Computed values

LaTaO4 (Cmc21), (010) surface, ending in O over La, from the bulk band edges by HSE06 → electron affinity 2.25 eV
InSb<sub>2</sub>S<sub>4</sub>Cl(1 0 -1) slab (C2/m), outermost layer SCl, subsurface Sb, from the bulk band edges by r2SCAN+rVV10 → electron affinity 4.24 eV
Cu<sub>2</sub>MgO<sub>3</sub>(0 0 1) slab (Pmmn), outermost layer Mg, subsurface O and 2 Cu, from the bulk band edges by r²SCAN → electron affinity 2.33 eV
half-Heusler TiIrSb(1 0 0) slab, outermost layer Ir, subsurface TiSb, from the bulk band edges by r²SCAN → electron affinity 3.81 eV
LiIO3 (Pna21), (100) surface, ending in Li over O, from the bulk band edges by r²SCAN → electron affinity 2.50 eV
ScTiSbO<sub>6</sub>(11-20) slab (P-31c), outermost layer 2 O, subsurface O, from the bulk band edges by HSE06 → electron affinity 4.10 eV
chalcopyrite zinc germanium arsenide(0 0 1) slab (I-42d), outermost layer half a layer of As, subsurface ZnGe, from the bulk band edges by HSE06 → electron affinity 4.25 eV; vs observed: ZnGeAs2 (chalcopyrite, I-42d): electron affinity 4.2 eV
Rb<sub>3</sub>Mn<sub>2</sub>Cl<sub>7</sub>(1 1 2) slab (I4/mmm), outermost layer Rb, subsurface Cl and 2 Cl, from the bulk band edges by HSE06 → electron affinity 1.18 eV